First-principles data

Within r2SCAN+U, the (010) surface of NaV2O4 (Pmmn) is found to have an adsorption energy of atomic hydrogen on a surface anion of -0.06 eV.

the ilmenite-type SnMgO3 (0001) surface (R-3, rhombohedral) was studied in r2SCAN, where its adsorption energy of atomic hydrogen on a surface anion equals 1.55 eV.

The (110) surface of Y3VO6 (Cmc21) (on: anion) was studied in r2SCAN+U, where its adsorption energy of atomic hydrogen on a surface anion equals 0.91 eV.

Within r2SCAN, the VCaO2 (10-14) surface (R-3m, rhombohedral) is found to have an adsorption energy of atomic hydrogen on a surface anion of 1.44 eV.

Within r2SCAN+U, the spinel Rh2MnO4 (100) surface (on: anion) is found to have an adsorption energy of atomic hydrogen on a surface anion of -0.65 eV.

Within r2SCAN+U, the V3AlO9 (100) surface (C2/c, monoclinic) is found to have an adsorption energy of atomic hydrogen on a surface anion of -0.78 eV.

Within r2SCAN+U, the wolframite-type MoMnO4 (010) surface is found to have an adsorption energy of atomic hydrogen on a surface anion of -0.45 eV.

Within r2SCAN+U, the (121) surface of ScVO3 (Pnma) is found to have an adsorption energy of atomic hydrogen on a surface anion of -0.27 eV.